| Crystal | Functional | Remark | 200 °C forward rate constant, log10(k/s⁻¹) | 300 °C forward rate constant, log10(k/s⁻¹) | 400 °C forward rate constant, log10(k/s⁻¹) | log10(k_rev/s⁻¹) at 300 °C, per site at unit coverages |
|---|---|---|---|---|---|---|
| Al(CH3CH(CH2)CH3)Br* ⟶ Al(CH3CH(CH2)CH3)* + Br* over the Al termination of D023-type ZrAl3(110) | harmonic transition-state theory on r²SCAN+rVV10//rev-vdW-DF2 | the same calculation in rev-vdW-DF2 missed its lab check on barriers | 10.9 | 11.1 | 11.3 | 11.0 |